formula; space group; case; theory; result
rhombohedral Zn5Se4S; R3m, #160; -; r²SCAN+rVV10; "largest acousto-optic figure of merit for longitudinal sound 4.81 10⁻¹⁵ s³/kg; largest Brillouin figure n⁷p²/ρv 30.4 10⁻⁹ m² s/kg; change of the mean refractive index with pressure -2.00 10⁻³ per GPa; largest stress-optic coefficient 21.3 per TPa"
TaNb12In3; Fm-3; (100) surface; r2SCAN meta-GGA; surface energy 2.2 J/m²
Th2NiSi3; P-6m2; -; r2SCAN meta-GGA; bulk modulus 125 GPa
A15 V3Sb; Pm-3n, #223; -; r²SCAN, with independent particles; "film's extinction coefficient k at 248 nm 1.92; film's refractive index n at 248 nm 1.84"